According to r2SCAN, RuB in Immm has an electron-phonon coupling constant λ of 0.235 and an electrons' mean free path at 300 K of 17.11 nm.